First-principles data

r²SCAN-D4//ωB97X-D3(BJ) predicts that the gas-phase dissociation HfCp(OH)2 → HfCp(OH) + OH (remark: not checked against measurements) has a dissociation energy at 0 K of 5.60 eV.